First-principles data

1. Ga6P3AsSb2 [P3m1, no. 156]: mBEEF calculated energy gap between occupied and unoccupied states 0.000 eV